[HSE06 on r2SCAN geometries] low-density amorphous structure of InGaZnO4 at 5.24 grams per cubic centimetre, O atom (bonded to 1 In, 1 Ga and 1 Zn; 2.52 Å from the defect) at interstitial H (charge -1; as H on metal; nearest metals Ga at 1.6 Å, Ga at 1.8 Å, Ga at 2.6 Å, Zn at 2.7 Å and Zn at 3.4 Å) (remark: such values missed their lab check; a learned potential made the glass; usually not the lowest form at this charge): ¹⁷O QCC (C_Q) = 4.60 MHz